Calculated properties

In2Ga2STe3 (space group R3m, no. 160), (11-20)-oriented surface, slab thickness = 4.1 Å
functional: r2SCAN
calculated energy band gap: 0.9 eV

SrBeF4 (space group P21/c, no. 14), Ga_Be center, 1/8 substitution
functional: PBEsol
total spin magnetic moment of the cell: 1 μB

TiRh2Sn (space group I4/mmm, no. 139), neutral V_Sn center, supercell size: 32 atoms
functional: SOGGA11
remark: doubtful: the average over energy may be far from the value at the Fermi level itself, and can even change the other way
near-Fermi-level density of states (DOS, window half-width ≈ 0.4 eV): 0.459 states/eV per atom

NbW2Mo4 (space group Fmmm, no. 69)
functional: r²SCAN+SOC
calculated energy band gap: 0.0 eV

YFeC (space group P42/mmc, no. 131), neutral V_Y center, 24-atom supercell, elemental reference states
functional: TM
remark: doubtful: it includes the strain energy of another functional's geometry
defect formation energy: 6.4 eV

NiPS (space group P21/c, no. 14), (110)-oriented surface, slab thickness = 7.7 Å
functional: r2SCAN
surface energy γ: 0.9 J/m^2

Fe4CoAl2 (space group R-3m), (0001) surface, 17.3 Å film
functional: LDA
vacuum work function: 4.6 eV

LiFePb2O6, (010) surface slab, around 8 Å in thickness, indices relative to the ordered structure's axes, outermost Pb exchanged for Sn
functional: PBEsol
vacuum work function: 5.1 eV

Cu3Si (space group Pm-3m, no. 221), (111)-oriented surface, slab thickness = 10.4 Å
functional: r2SCAN
nearest-neighbor distance averaged over all atoms: 2.508 angstrom
slab thickness between the outermost nuclei: 8.425 angstrom
closest atom–atom distance: 2.474 angstrom

CuO (space group I4/m, no. 87), Ag_Cu center, 1/16 substitution
functional: HSE06
near-Fermi-level density of states (DOS, window half-width ≈ 0.4 eV): 0.325 states/eV per atom

LaNiGe (space group P4/nmm, no. 129), (100)-oriented surface, slab thickness = 10.5 Å
functional: r2SCAN
vacuum work function: 2.8 eV

Ag9Cu (space group Pmmm, no. 47), neutral V_Ag center (site 5 of 5), supercell of 40 atoms, under copper-rich conditions
functional: MACE-MPA-0 (machine-learned potential)
defect formation energy: 0.8 eV

Ag2HgO4 (space group I41/a, no. 88), Cd_Ag center, 1/8 substitution
functional: PBEsol
total spin magnetic moment of the cell: 0.927 μB
largest atomic spin magnetic moment: 0.158 μB

Cs2SbOF5 (space group I4mm), (100) surface, 6.3 Å film
functional: HISS
remark: doubtful: it includes the strain energy of another functional's geometry
surface energy γ: 0.1 J/m^2

Ca2AuO2Br (space group R-3m), neutral Au-on-Br antisite, 24-atom cell
functional: HSE06
calculated max. energy gap near E_F: 3.798 eV
calculated electronic gap between occupied and empty levels: 3.798 eV

AgIn4AlTe8 (space group P-42m, no. 111), Bi_Te center (next to 1 Ag and 2 In), 1/16 substitution
functional: r2SCAN
calculated electronic gap between occupied and empty levels: 0.000 eV

CsK2CdF5 (space group Immm, no. 71), neutral K_Cs center, supercell size: 36 atoms
functional: r2SCAN
mean outward displacement of first-shell atoms from the defect site: -0.003 angstrom
maximum atomic displacement in the host lattice: 0.456 angstrom

Rh2AgGa2 (space group P4/mbm, no. 127), (100)-oriented surface, slab thickness = 10.6 Å
functional: r2SCAN
nearest-neighbor distance averaged over all atoms: 2.545 angstrom
slab thickness between the outermost nuclei: 9.206 angstrom
closest atom–atom distance: 2.473 angstrom

Ru7Rh2Pt5 (space group P3m1)
functional: PBEsol
near-Fermi-level density of states (DOS, window half-width ≈ 0.4 eV): 1.177 states/eV per atom
G_VRH: 104.2 GPa
Young's modulus (Voigt–Reuss–Hill average): 281.1 GPa
elastic constant C11: 520.0 GPa
elastic constant C12: 210.6 GPa
elastic constant C13: 209.6 GPa

MgV2O6 (space group C2/m, no. 12), As_O center (2-fold site), 1/36 substitution
functional: HSE06
total spin magnetic moment of the cell: 1 μB
largest atomic spin magnetic moment: 0.248 μB

Cs2TlAs (space group P21/m)
functional: SCAN
remark: doubtful: it includes the strain energy of another functional's geometry
E_f: -0.4 eV per atom

Cd3Hg2STe4 (space group R3m, no. 160)
functional: PET-OMat-S (machine-learned potential)
minimum optical phonon frequency ω_min at the Γ point (imaginary modes negative): 17.37 1/cm

TiNi3Al4 (space group I4/mmm)
functional: r²SCAN+rVV10
near-Fermi-level density of states (DOS, window half-width ≈ 0.2 eV): 0.469 states/eV per atom
spin polarisation of the electronic states near the Fermi level: -6.75 %
largest atomic spin magnetic moment: 0.741 μB

L10 VIr (space group P4/mmm, no. 123), Cd_Ir center, 1/16 substitution
functional: r²SCAN+SOC
remark: doubtful: it includes the strain energy of another functional's geometry
ΔE_sub: 1.7 eV